First-principles data

Formula; Symmetry; Functional; Formation enthalpy [eV/atom]
LuTiSi; P4/nmm; PBE; -0.67
B2CSe; I-42d; r2SCAN; 0.05
ZrFe4P2H; Pmn21; r2SCAN; -0.47
RbNd2CuS4; Cmcm; PBE; -1.63